{"formula": "MoSi2-type Ti2Pd", "case": "vanadium-on-Pd substitution, 1 out of 9", "xc": "r2SCAN+D3(BJ)-ATM", "average DOS within approximately ±0.4 eV of the Fermi level [states/eV per atom]": 0.758, "electron spin polarization in an energy window around EF [%]": -6.10, "net spin magnetization integrated over the cell [μB]": 3.556, "largest on-site spin moment [μB]": 2.299}
{"formula": "CoNi5", "sg": "Amm2", "case": "point defect Fe_Ni (site 5 of 5), 1 out of 30", "xc": "DFT-PBEsol", "average DOS within approximately ±0.4 eV of the Fermi level [states/eV per atom]": 1.323, "electron spin polarization in an energy window around EF [%]": -70.59, "net spin magnetization integrated over the cell [μB]": 31.91, "largest on-site spin moment [μB]": 2.743}
{"formula": "Hf6C5", "sg": "R-3m", "xc": "rMS-RPBEl", "average DOS within approximately ±0.4 eV of the Fermi level [states/eV per atom]": 0.385}
{"formula": "Ag2Cu", "sg": "P-3m1", "case": "point defect Pb_Ag (site 2 of 3), 1 out of 24", "xc": "DFT-r2SCAN", "average DOS within approximately ±0.4 eV of the Fermi level [states/eV per atom]": 0.276}
{"formula": "Ni2TeSe3", "sg": "C2/m", "xc": "rev-vdW-DF2", "average DOS within approximately ±0.4 eV of the Fermi level [states/eV per atom]": 0.533}
{"formula": "Y2Rh3Si", "sg": "R-3m", "case": "neutral Rh-on-Si antisite, 24-atom cell", "xc": "DFT-HSE06", "average DOS within approximately ±0.4 eV of the Fermi level [states/eV per atom]": 0.439}
{"formula": "HfSbTe", "sg": "C2/m", "case": "point defect V_Hf^0, calculated in a cell of 30 atoms", "xc": "HISS", "average DOS within approximately ±0.4 eV of the Fermi level [states/eV per atom]": 0.240}
{"formula": "Ba3Ag2", "sg": "R-3", "xc": "optB88-vdW", "average DOS within approximately ±0.4 eV of the Fermi level [states/eV per atom]": 0.881}